RbCuO [I4/mmm] by r2SCAN meta-GGA (remark: without LO-TO splitting) -> highest Γ-point phonon frequency 606 cm^-1
K3NaCl4 [Cmmm] by DFT (PBEsol) -> calculated bandgap 4.96 eV
ZrTe2 [R-3m] by rev-vdW-DF2 -> minimum optical phonon frequency ω_min at the Γ point (imaginary modes negative) 96.41 cm^-1
MgSeO4 [I-4], +1.5% biaxial strain in the (001) plane, other dimensions held by DFT (PBEsol) -> calculated minimum direct energy gap 4.150 eV
SnMgSe2 [P6_3mc] by HSE06 hybrid DFT -> calculated minimum direct energy gap 2.044 eV
Ga3AlAs3P [R3m] by evGW0@r2SCAN -> calculated bandgap 1.92 eV
NiCu2Sn2 [P-6m2] by MACE-MPA-0 (machine-learned potential) -> minimum optical phonon frequency ω_min at the Γ point (imaginary modes negative) 68.65 cm^-1
HgPbS [P3m1], on the lattice of HgSnS by DFT-LDA -> calculated bandgap 0.00 eV
Pd3Pt5 [Amm2] by r2SCAN-L -> average DOS within approximately ±0.4 eV of the Fermi level 1.746 states/eV per atom
RbK2TlBr4 [P2/m], +2.4% biaxial strain in the (001) plane by r2SCAN meta-GGA (remark: without LO-TO splitting) -> highest Γ-point phonon frequency 125 cm^-1
BaPb2Te3 [P-3m1] by DFT (PBEsol) (remark: without LO-TO splitting) -> highest Γ-point phonon frequency 120 cm^-1
CsLi2SeCl [I4mm] by DFT (PBEsol) -> bulk modulus B 19 GPa
MoMn4 [I4/m] by r2SCAN meta-GGA (remark: doubtful) -> average DOS within approximately ±0.2 eV of the Fermi level 0.949 states/eV per atom, spin polarisation of the electronic states near the Fermi level -40.22 %, largest local magnetic moment (spin contribution) 3.560 Bohr magnetons
orthorhombic SrCuO2, -2% biaxial strain in the (010) plane by PBEsol+DMFT -> maximum long-time d-shell magnetic moment in the paramagnetic phase 0.794 Bohr magnetons, largest instantaneous d-shell magnetic moment 0.921 Bohr magnetons
Ba4ZnCd [Cmmm] by DFT (PBEsol) -> Debye temperature (elastic) 140.6 K
WRu2Co [P4/mmm] by MS2 -> calculated bandgap 0.00 eV
ZnAu2Al [P4/mmm] by r2SCAN meta-GGA -> ρ 12.79 g/cc, average nearest-neighbor distance 2.732 angstrom, cell parameter a 3.224 angstrom, lattice parameter c 6.078 angstrom, average nearest-neighbor distance at the 14-coordinate Zn site 2.930 angstrom
TiRh2Al [P4/mmm] by PET-MAD-S 1.6 (machine-learned potential) (remark: doubtful: it relaxed to a cell whose proportions differ from the given one's by over 8%; without LO-TO splitting) -> highest Γ-point phonon frequency 385 cm^-1
WMo3SSe7 [P3m1], at 4.5 GPa by DFT-LDA -> calculated bandgap 0.43 eV
Ni4MgSb [C2/m] by HSE06 hybrid DFT -> calculated bandgap 0.00 eV
Ga5P2As2Sb [R3m] by r2SCAN meta-GGA -> minimum optical phonon frequency ω_min at the Γ point (imaginary modes negative) 41.70 cm^-1, average κ_L at 300 K 22.82 W/m·K, lattice thermal conductivity perpendicular to the c axis at 300 K 27.04 W/m·K, mean phonon thermal conductivity κ_ph at 300 K, excluding phonon-isotope scattering 23.38 W/m·K
InAl3As3Sb [P3m1] by BEEF-vdW -> E_f -0.29 eV/atom
IrCu3 [Pmmm], on the lattice of IrRh3 by r2SCAN meta-GGA -> ρ(300 K) 23.0 μΩ cm
HfSn3O8 [P2/m] by optB86b-vdW -> calculated minimum direct energy gap 1.715 eV